At the r²SCAN-D4//ωB97X-D3(BJ) level, the gas-phase dissociation Rh(C5Me5)(CO) → Rh(C5Me5) + CO (remark: not checked against measurements; a ground state's spin is unsure) shows a bond cleavage energy at 0 K of 2.50 eV.

At the CCSD(T)//ωB97X-D3(BJ) level, the gas-phase dissociation P(SiH3)2 → P(SiH3) + SiH3 (remark: not checked against measurements) shows a bond cleavage energy at 0 K of 2.85 eV.

At the ωB97M-V//ωB97X-D3(BJ) level, the unimolecular decomposition of ReS3(g) to ReS2(g) and S(g) (remark: not checked against measurements) shows a bond cleavage energy at 0 K of 4.77 eV.

According to ωB97M-V//ωB97X-D3(BJ), the unimolecular decomposition of CCl2I(g) to CCl2(g) and I(g) (remark: not checked against measurements) has a bond cleavage energy at 0 K of 1.51 eV.

At the B2GP-PLYP-D3(BJ)//ωB97X-D3(BJ) level, the gas-phase dissociation TaCl2(OH) → TaCl2 + OH (remark: not checked against measurements; a ground state's spin is unsure) shows a bond cleavage energy at 0 K of 5.47 eV.

According to ωB97M-V//ωB97X-D3(BJ), the gas-phase dissociation Ga(OiPr) → Ga + OiPr (remark: not checked against measurements) has a bond cleavage energy at 0 K of 4.10 eV.

At the PBE0-D3(BJ)//ωB97X-D3(BJ) level, the gas-phase dissociation AlH3(NHMe2) → AlH2(NHMe2) + H (remark: not checked against measurements) shows a bond cleavage energy at 0 K of 3.53 eV.

According to r²SCAN-D4//ωB97X-D3(BJ), the reaction RhI(CO)2(g) → RhI(CO)(g) + CO(g) (remark: not checked against measurements; a ground state's spin is unsure) has a bond cleavage energy at 0 K of 2.29 eV.

According to PBE0-D3(BJ)//ωB97X-D3(BJ), the reaction BCl2(NH3)(g) → BCl2(g) + NH3(g) (remark: not checked against measurements) has a bond cleavage energy at 0 K of 1.17 eV.

According to CCSD(T)//ωB97X-D3(BJ), the unimolecular decomposition of IrHCl(g) to IrH(g) and Cl(g) (remark: not checked against measurements) has a bond cleavage energy at 0 K of 3.32 eV.

According to PBE0-D3(BJ)//ωB97X-D3(BJ), the unimolecular decomposition of MoCl3I(g) to MoCl3(g) and I(g) (remark: not checked against measurements) has a bond cleavage energy at 0 K of 2.20 eV.

According to ωB97M-V//ωB97X-D3(BJ), the gas-phase dissociation Zn(SiH3) → Zn + SiH3 (remark: not checked against measurements) has a bond cleavage energy at 0 K of 0.62 eV.

According to ωB97M-V//ωB97X-D3(BJ), the unimolecular decomposition of InCl2(OCH2CF3)(g) to InCl(OCH2CF3)(g) and Cl(g) (remark: not checked against measurements) has a bond cleavage energy at 0 K of 3.79 eV.

According to CCSD(T)//ωB97X-D3(BJ), the gas-phase dissociation Ru(OH)2 → Ru(OH) + OH (remark: not checked against measurements) has a bond cleavage energy at 0 K of 4.14 eV.

At the CCSD(T)//ωB97X-D3(BJ) level, the gas-phase dissociation PCl2(OEt) → PCl2 + OEt (remark: not checked against measurements; a structure keeps a stray imaginary mode) shows a bond cleavage energy at 0 K of 3.81 eV.

At the ωB97M-V//ωB97X-D3(BJ) level, the gas-phase dissociation AlBr3(PMe3) → AlBr2(PMe3) + Br (remark: not checked against measurements) shows a bond cleavage energy at 0 K of 4.55 eV.